Simulation summary

1. low cristobalite (silicon dioxide): GGA-PBEsol unit-cell parameter a 5.046 angstrom, c lattice constant 7.036 angstrom, crystallographic density Dx 2.227 g/cc, average nearest-neighbor distance 1.620 angstrom, shortest bond length from Si to its first coordination sphere 1.620 angstrom, largest Si–ligand distance in the first coordination shell 1.620 angstrom [observed: a = 4.971, c = 6.918 Å (tetragonal), density = 2.3 g/cm³ (cristobalite, listed as specific gravity)]
2. trigonal Mg3SSeTe in #156, -0.5% uniaxial strain along [11-20]: LDA calculated direct gap Eg,dir 1.189 eV
3. orthorhombic PbSnSSe in #25, -2.25% biaxial strain in the (001) plane, other dimensions held: optB86b-vdW energy difference ΔE with respect to the unstrained lattice 11.25 meV/atom, direction-averaged in-plane stress σip (positive for tension) -3.017 GPa
4. rhombohedral AlIn2GaO6 in #146: GGA-PBE incompressibility 176 GPa
5. orthorhombic Ni2GeSi in #26, -1.5% biaxial strain in the (100) plane: PET-MAD-S 1.6 (machine-learned potential) volume 12 Å³ per atom
6. monoclinic SnGe3Te4 in #12, -0.8% uniaxial strain along [001]: GGA-PBEsol unit-cell parameter a 14.08 angstrom, b 4.239 angstrom, c lattice constant 7.292 angstrom, crystallographic density Dx 6.561 g/cc, average nearest-neighbor distance 2.949 angstrom, shortest bond length from Ge to its first coordination sphere 2.923 angstrom
7. rhombohedral Ag5As in #155, -0.8% biaxial strain in the (0001) plane: PBE+D3 electronic density of states at the Fermi level N(EF) 0.284 states/eV per atom
8. 21R-carborundum, +1% uniaxial strain along [0001], other dimensions held: GGA-PBEsol energy difference ΔE with respect to the unstrained lattice 1.709 meV/atom, uniaxial stress (tension positive) 5.339 GPa